Computed values

orthorhombic strontium metaniobate (space group Pbcn) | HSE | formation enthalpy -2.96 eV/atom
Cu3(SeO3)2F2 (space group C2/m) | r²SCAN+U+rVV10 | calculated E_gap 2.24 eV
(210)-oriented tetragonal Pb8 Te1 surface (space group I4/mmm) | r²SCAN | work function Φ 4.04 eV
monoclinic B2 O4 V1 (space group C2/c) | DFT (HSE06) | HSE06 starting-point band gap for G0W0 4.88 eV
Rb2Te2 (space group P-62m), (11-21) surface | r²SCAN+rVV10 | surface energy 0.29 J/m2
(10-14)-oriented rhombohedral Cd1 In1 Sb1 Te1 surface (space group R3m) | r²SCAN+rVV10 | surface energy 0.57 J/m2
monoclinic Cu2 Ge1 Hg1 S1 Se3 (space group Cm) | r²SCAN+rVV10 | B0 70 GPa
triclinic Cd3 Mg2 S4 Te1 (space group P1) | r²SCAN | atomic volume 26.0 A^3/atom